r²SCAN+rVV10 gives a Ni(111)/SrSnO₃(001) stack (remark: this method failed a lab check: a work of adhesion's change between two substrates) a work of separation of 1.97 J m⁻², a work of adhesion (capped at twice the metal surface energy) of 1.97 J m⁻² and a θ_c of 102 °.

r²SCAN+rVV10 gives the cubic RuAl(110)/face-centered cubic Au(111) interface a work of separation of 3.06 J m⁻², a shortest interfacial contact distance of 2.53 Å and a contact potential difference (CPD) of -0.433 eV.